First-principles data

According to DFT (r2SCAN), the S-for-Sc substitution at the Σ11 (113) symmetric [1$\bar{1}$0] tilt GB in Al$_{3}$Sc (L1_2) (one solute atom per 1.11 nm²) (remark: not checked against measurements; the solute relaxes over 1 Å off that site) has a minimum segregation energy over all sites, relative to a substitutional site in bulk Al$_{3}$Sc (negative if bound) of -1.66 eV.